First-principles data

formula; space group; case; functional; remark; result
HgZn4Se4Te; Imm2, #44; -; PET-MAD-S 1.6 (machine-learned potential); -; E_f -0.69 eV atom⁻¹
Sc3In2N5; C2/m, #12; -; GGA-PBEsol; -; "minimum optical phonon frequency ω_min at the Γ point (imaginary modes negative) 113.3 cm^-1; direction-averaged optical dielectric constant 9.320; mean phonon thermal conductivity κ_ph at a temperature of 300 K 10.16 W/(m K); average κ_L at 300 K (isotopically pure) 10.17 W/(m K); isotropically averaged refractive index n(λ → ∞) 3.053"
KMgRhCl6; P312; -; PET-OMAD-S (machine-learned potential); -; "elastic stiffness constant C44 7.47 GPa; Hill-averaged Poisson ratio 0.312; polycrystalline P-wave velocity 3.561 km s⁻¹; polycrystalline transverse sound velocity 1.862 km s⁻¹; elastic Debye temperature θ_D 209.0 K"
PdNiCuAl; I-4m2, #119; -; r²SCAN; -; bulk resistivity at room temperature 4.3 μΩ·cm
CdZn3S3Se; Pmm2, #25; -; SevenNet-l3i5+D3(BJ) (machine-learned potential); -; E_f -0.77 eV atom⁻¹
Ge5SSe3Te; R3m, #160; -; MACE-MPA-0 (machine-learned potential); -; minimum optical phonon frequency ω_min at the Γ point (imaginary modes negative) 34.60 cm^-1
KLiPdF6; P312, #149; -; SevenNet-0 (machine-learned potential); -; E_f -2.07 eV atom⁻¹
La3In2Ga; P-3m1, #164; -0.75% uniaxial strain along [11-20]; r2SCAN+D3(BJ); -; cell volume per atom 29.0 A^3/atom
Sn3GeO8; R-3; -; SOGGA; -; cell volume per atom 10.5 A^3/atom
Ba2MgIn3; Cm; -0.75% biaxial strain in the (001) plane; GGA-PBEsol; without LO-TO splitting; highest optical phonon frequency at Γ 220 cm^-1
Zr3Nb3Ir2; R32, #155; on the lattice of Ti3Nb3Ir2; GGA-PBEsol; -; "phonon-limited in-plane resistivity ρ_ab at 300 K 25.76 μΩ·cm; phonon-limited resistivity along the c axis at 300 K 24.82 μΩ·cm; electron-phonon coupling constant λ 0.446; electron mean free path at 300 K 4.724 nm"
Ni5SiAs; P4/mmm; -0.5% uniaxial strain along [001]; SCAN+rVV10; -; electronic density of states near the Fermi level (within about 0.2 eV) 0.534 states/eV per atom
Rb2NaInI4; P2/m, #10; +1.5% biaxial strain in the (100) plane, other dimensions held; r²SCAN; without LO-TO splitting; highest optical phonon frequency at Γ 107 cm^-1
VB3; C2/m, #12; -; r2SCAN+rVV10; -; E_f -0.56 eV atom⁻¹
Au2NiIn; I4/mmm, #139; -; LDA; -; "electronic density of states near the Fermi level (within about 0.2 eV) 0.477 states/eV per atom; average Fermi velocity 7.885 10⁵ m/s"
NiCo2In3; P4/mmm, #123; -; HSE; doubtful; minimum optical phonon frequency ω_min at the Γ point (imaginary modes negative) 65.55 cm^-1
LaRuRhAs2; I-4m2, #119; -; r²SCAN; -; c-axis resistivity–mean free path product 17.28 10⁻¹⁶ Ω m²
BaAuInGe2; I-4m2, #119; -; HSE; -; electronic density of states near the Fermi level (within about 0.2 eV) 0.210 states/eV per atom
Cs2KMoBrF5; I4mm, #107; +1.5% biaxial strain in the (001) plane; PBEsol+DMFT; -; "maximum dynamically screened moment of a d shell in the paramagnetic state 2.865 μ_B; maximum equal-time d-shell moment 2.972 μ_B"
CuNiSn4; R-3m, #166; -; r²SCAN; without LO-TO splitting; highest optical phonon frequency at Γ 159 cm^-1
Mo3N; P-6m2; -; rVV10; -; calculated band-gap energy 0.00 eV
Zr3PtSe8; P-3m1; at 3 GPa; OFR2; -; calculated band-gap energy 0.00 eV
Sn3Si6C; Imm2, #44; +3% biaxial strain in the (001) plane, other dimensions held; HSE12s; -; calculated band-gap energy 0.00 eV
Li2HfN2; P-3m1, #164; -; r²SCAN; -; calculated band-gap energy 2.33 eV